Simulation summary

compound	space group	case	functional	remark	result	experiment
Al4GaInN6	Cm	-	DFT (PBE)	doubtful	harmonic mean of the directional hole effective masses 1.312 m_0	-
Sc2GaAlO6	P-6m2	at 16 GPa	DFT (PBE)	-	harmonic mean of the directional hole effective masses 1.074 m_0	-
SnHfGe2O8	Cmmm	-	DFT (PBEsol)	-	harmonic mean of the directional hole effective masses 1.506 m_0; G_Hill 110.1 GPa; Young's modulus (Voigt–Reuss–Hill average) 283.0 GPa; Poisson's ratio from the Hill-averaged bulk and shear moduli 0.285; polycrystalline longitudinal elastic wave velocity v_l 7.102 km/s	-
Hf2ZrPb3O9	Cmmm	-	mBJ	doubtful	harmonic mean of the directional hole effective masses 0.629 m_0	-
GaInScBN4	P2/m	-	DFT (PBEsol)	-	harmonic mean of the directional hole effective masses 0.739 m_0; G_Hill 48.56 GPa; Young's modulus (Voigt–Reuss–Hill average) 127.5 GPa	-
ordered SrI0.25Cl1.75	Pm	-	DFT (LDA)	doubtful	harmonic mean of the directional hole effective masses 1.358 m_0	-
ZnCdMgO3	Cm	+1.5% biaxial strain in the (001) plane	DFT (LDA)	doubtful	harmonic mean of the directional hole effective masses 0.540 m_0	-
ordered CdW0.5Mo0.5O4	P2	-2.4% uniaxial strain along [001]	DFT (PBE)	doubtful	harmonic mean of the directional hole effective masses 1.150 m_0	-
AgSbBr4	-	nanosheet	DFT (PBEsol)	doubtful	harmonic mean of the directional hole effective masses 0.995 m_0	-
AlIn3Sc2N6	Fmmm	-	DFT (r2SCAN)	doubtful	harmonic mean of the directional hole effective masses 0.597 m_0	-
NbTaO5	Pmc2_1	-0.75% biaxial strain in the (001) plane	DFT (r2SCAN)	doubtful	harmonic mean of the directional hole effective masses 4.555 m_0	-
Ti4LaCa2NaO12	P-42m	+0.8% biaxial strain in the (100) plane	DFT (PBE)	-	harmonic mean of the directional hole effective masses 1.837 m_0; E(ε) − E(0) 1.605 meV per atom; avg. in-plane stress (+ = tension) 2.698 GPa	-
Cs2PbGeI6	Fm-3m	+3% biaxial strain in the (001) plane, other dimensions held	DFT (PBEsol)	-	harmonic mean of the directional hole effective masses 0.098 m_0; E(ε) − E(0) 11.54 meV per atom; avg. in-plane stress (+ = tension) 1.281 GPa	-
InSbCl3I3	P3	-	RPBE+D3	doubtful	harmonic mean of the directional hole effective masses 3.603 m_0	-
Li2VNbO6	P4/m	-	DFT (PBE)	-	harmonic mean of the directional hole effective masses 1.810 m_0	-
ordered Hf0.25Zr0.25Ti0.5O2	C222	+3% biaxial strain in the (001) plane	DFT (PBE)	doubtful	harmonic mean of the directional hole effective masses 3.522 m_0	-
zinc silicon phosphide (ZnSiP2)	I-42d	on the lattice of ZnGeP2	DFT (r2SCAN)	-	harmonic mean of the directional hole effective masses 0.282 m_0; G_Hill 57.12 GPa; Young's modulus (Voigt–Reuss–Hill average) 136.5 GPa; elastic tensor component C11 128.0 GPa; elastic tensor component C12 45.72 GPa	unstrained ZnSiP2 (I-42d): hole mass 0.4 m_e (300 K, Hall effect)
beta-magnesium dichloride	-	+1% biaxial strain in the (0001) plane	rVV10	-	harmonic mean of the directional hole effective masses 1.134 m_0; E(ε) − E(0) 1.172 meV per atom; avg. in-plane stress (+ = tension) 0.828 GPa	-
aluminium hydride (AlH3)	R-3c	-2% uniaxial strain along [0001]	DFT (PBEsol)	doubtful	harmonic mean of the directional hole effective masses 1.493 m_0	-
Ba3HfTi2O9	Cmm2	-	rVV10	doubtful	harmonic mean of the directional hole effective masses 1.297 m_0	-
ScGa2Al3N6	Cm	-	DFT (r2SCAN)	-	harmonic mean of the directional hole effective masses 1.550 m_0	-
ordered SrZr0.5Ti0.5O3	Amm2	-	vdW-DF	doubtful	harmonic mean of the directional hole effective masses 1.473 m_0	-
ordered ZnGe0.5Si0.5N2	Pc	-	PBE+D3	-	harmonic mean of the directional hole effective masses 1.075 m_0	-
Ta2LuYO8	P2	-	mBJ	-	harmonic mean of the directional hole effective masses 3.572 m_0	-